DFT results

NaLuO2 [R-3m, rhombohedral] by DFT-HSE06 => static dielectric constant 13.4
SrMgPd [Pnma, orthorhombic] by DFT-r2SCAN => density 4.84 g/cm³, energy above competing phases -23 meV/atom, cohesive energy 3.07 eV/atom, states at Fermi level 0.40 per eV per atom